Calculations on CF₄ adsorption on Si₀.₅Ge₀.₅(100), each dimer OH-terminated at Si and H-terminated at Ge, in an alternating (zigzag) arrangement along the row (0.82 intact molecules per nm²) with ωB97M-V//r2SCAN+rVV10 (remark: not checked against measurements; one random arrangement of the alloy) yield an adsorption energy (negative if bound) of -0.24 eV.
Calculations on RuCp2 adsorbed on chlorinated monoclinic HfO2(-111), with 2.3 terminal Cl and 6.9 bridging Cl per nm² (coverage 0.76 per nm², intact) with RPA@PBEsol//r2SCAN+rVV10 (remark: not checked against measurements) yield an adsorption energy (negative if bound) of -0.42 eV.